Calculated properties

crystal & space group & case & theory & remark & result \\
\hline
SrZrPd$_{4}$Al$_{4}$ & P4mm, no. 99 & at the lattice parameters of SrZrPd$_{4}$Ga$_{4}$ & rev-vdW-DF2 & - & N(E) within ~0.2 eV of E$_{F}$ 0.649 states/eV per atom \\
NbWS$_{4}$ & Cm, no. 8 & -2.4% (100) biaxial strain & optB88-vdW & - & N(E) within ~0.2 eV of E$_{F}$ 0.484 states/eV per atom \\
CuCdS$_{2}$ & P$\bar{4}$m2, no. 115 & under an applied pressure of 6 GPa & RPBE & - & N(E) within ~0.2 eV of E$_{F}$ 0.745 states/eV per atom; average v$_{F}$ 3.049 10⁵ m/s \\
Ag$_{2}$CuSn & P2$_{1}$/m, no. 11 & ε_[001] = -0.5%, uniaxial & LDA (VWN) & - & N(E) within ~0.2 eV of E$_{F}$ 0.251 states/eV per atom \\
TiTa & Cmmm, no. 65 & ε_[100] = +3%, uniaxial & rSCAN & - & N(E) within ~0.2 eV of E$_{F}$ 1.657 states/eV per atom; average v$_{F}$ 3.649 10⁵ m/s \\
BP & P$\bar{6}$m2, no. 187 & - & WC & - & N(E) within ~0.2 eV of E$_{F}$ 0.303 states/eV per atom; average v$_{F}$ 14.93 10⁵ m/s; energy relative to wurtzite 1243 meV atom⁻¹ \\
WGeSi & Cmcm, no. 63 & uniaxial strain ∥ [100]: +1.6%, transverse dimensions constant & WC & doubtful & N(E) within ~0.2 eV of E$_{F}$ 0.152 states/eV per atom \\
Sn & Ia-3 & - & PBE & - & N(E) within ~0.2 eV of E$_{F}$ 0.318 states/eV per atom; ΔE vs. the cubic diamond phase 84.51 meV atom⁻¹ \\
LaYC$_{2}$I$_{2}$ & Cm, no. 8 & +3.6% (001) biaxial strain & vdW-DF-cx & - & N(E) within ~0.2 eV of E$_{F}$ 0.313 states/eV per atom; strain energy 16.70 meV atom⁻¹; mean in-plane normal stress in the tension-positive convention 2.724 GPa \\
FeIr$_{3}$Ni$_{2}$ & P3m1, no. 156 & - & r2SCAN & - & N(E) within ~0.2 eV of E$_{F}$ 1.370 states/eV per atom \\
Na$_{3}$Hg & Fm$\bar{3}$m, no. 225 & - & PBEsol & - & N(E) within ~0.2 eV of E$_{F}$ 0.413 states/eV per atom; average v$_{F}$ 8.039 10⁵ m/s \\
TaMoSi$_{2}$ & R$\bar{3}$m, no. 166 & - & PBEsol & - & N(E) within ~0.2 eV of E$_{F}$ 0.901 states/eV per atom; average v$_{F}$ 3.693 10⁵ m/s \\
InLiO & P4/mmm, no. 123 & -0.8% (110) biaxial strain & PBE & - & N(E) within ~0.2 eV of E$_{F}$ 0.139 states/eV per atom \\
Hf$_{3}$Ni & P6$_{3}$/mmc, no. 194 & under an applied pressure of 5 GPa & PBE & - & N(E) within ~0.2 eV of E$_{F}$ 1.053 states/eV per atom \\
W3Mo2 & C2/m & -0.8% biaxial strain in the (001) plane & LAK & - & N(E) within ~0.2 eV of E$_{F}$ 0.430 states/eV per atom \\
HfMo$_{3}$N$_{4}$ & P2/m, no. 10 & [001], [010] shear strain component = +6.75% & MS2 & - & N(E) within ~0.2 eV of E$_{F}$ 0.415 states/eV per atom \\
Bi$_{4}$SeTe$_{5}$ & Cm, no. 8 & - & LDA & doubtful & N(E) within ~0.2 eV of E$_{F}$ 0.075 states/eV per atom \\
Ta$_{2}$PbSiGe$_{4}$ & P$\bar{4}$2m, no. 111 & +2% (001) biaxial strain & PBEsol & - & N(E) within ~0.2 eV of E$_{F}$ 0.677 states/eV per atom \\
beta1-PdZn & - & - & PBEsol & - & N(E) within ~0.2 eV of E$_{F}$ 0.215 states/eV per atom; average v$_{F}$ 10.84 10⁵ m/s \\
HfTi$_{3}$N$_{4}$ & Cmmm, no. 65 & - & r2SCAN & - & N(E) within ~0.2 eV of E$_{F}$ 0.416 states/eV per atom \\
Mn2PI & R-3m & - & PBE & not the ground state & N(E) within ~0.2 eV of E$_{F}$ 0.673 states/eV per atom; average v$_{F}$ 2.532 10⁵ m/s; DOS spin polarization near E$_{F}$ -27.42 %; largest on-site spin moment 2.638 μ_B \\
Mo2NbN3 & P-6 & - & PBEsol & - & N(E) within ~0.2 eV of E$_{F}$ 0.781 states/eV per atom \\
TiCoNi$_{2}$Si$_{4}$ & Pm, no. 6 & - & WC & - & N(E) within ~0.2 eV of E$_{F}$ 0.565 states/eV per atom \\
HfW$_{2}$CN$_{2}$ & P3m1, no. 156 & under an applied pressure of 9 GPa & PBEsol & - & N(E) within ~0.2 eV of E$_{F}$ 0.419 states/eV per atom \\